Simulation summary

Crystal & Case & Method & Remark & E$_{seg}$ (best site, relative to the matching site in bulk RuAl, negative if bound) [eV] \\
\hline
P substituting for Al at the Σ3 (111)[1-10] symmetric tilt grain boundary in CsCl-type RuAl & 1.62 solute atoms per nm² & DFT (r2SCAN) & not checked against measurements & -0.14 \\